DFT results

| Compound | Space group | Method | Remark | Result |
|---|---|---|---|---|
| ZnFe₂Y₃ | P4/mmm | HISS | doubtful; without LO-TO splitting | highest-frequency Γ mode without LO–TO splitting 186 cm⁻¹ |
| PdMg₂ | P3̄m1 | LDA | - | electronic density of states near the Fermi level (within about 0.2 eV) 0.363 states/eV per atom |
| Pd₃K₂Se₄ | Fmmm | HSE06 | - | lowest zone-center optical phonon frequency (negative if imaginary) 56.39 cm⁻¹ |
| SnIn₃La₂ | Cm | r2SCAN | - | electronic density of states near the Fermi level (within about 0.2 eV) 0.607 states/eV per atom; direction-averaged Drude plasma frequency 2.645 eV; direction-averaged ρλ 28.68 10⁻¹⁶ Ω m² |